Computed values

With GLLB-SC, we obtain for an ultrathin sheet of 1T-SnSSe (thickness of 3 layers) an electron effective mass of 0.37 m_0.